Computed values

Crystal, Symmetry, Method, Result
Sr3Pt3Zn, Cmcm, r2SCAN, elastic tensor component C11 111 GPa; elastic tensor component C12 45.4 GPa; elastic tensor component C13 49.3 GPa; elastic tensor component C22 88.1 GPa; elastic tensor component C23 51.3 GPa; elastic tensor component C33 106 GPa
Y2SnS4, "Fd-3m, #227", r2SCAN+rVV10, volume 27.1 Å3/atom
MgPtZn2, "I4/mmm, #139", r2SCAN, L* 81; CIE a* -1; color parameter b* 1; C*_ab 2
Ca3SeO6, "R-3, #148", r2SCAN with spin–orbit coupling, energy separation of the spin-split valence bands 0.00 meV; valence-band spin-splitting constant 0.00 eV Å; spin-splitting energy ΔE (CB) 0.00 meV; linear spin-splitting coefficient of the conduction band 0.00 eV Å
Ti3NbMn2, P4/mmm, r2SCAN, heat of formation -0.05 eV/atom
LaB2O4Br, "P-1, #2", HSE06, calculated energy band gap 5.50 eV
YZnSn, P63/mmc, r2SCAN, imaginary part of the dielectric constant due to interband transitions at 3 eV 15; imaginary part of the dielectric constant due to interband transitions at 5 eV 8.2
ScMg3Pd2, "Fd-3m, #227", r2SCAN, volume 19.0 Å3/atom
Cu2CdGeSeS3, "Cm, #8", r2SCAN, heat of formation -0.49 eV/atom
Ba6Pt2Zn, "P-31m, #162", r2SCAN, heat of formation -0.51 eV/atom
Pt3AgGa2, "P4/mmm, #123", r2SCAN, real part of the dielectric function at 633 nm -3.0; ε_2 at 633 nm 14
Ba2Au3Sn4Bi, "P-4m2, #115", r2SCAN, L* 80; CIE a* 1; color parameter b* 1; C*_ab 1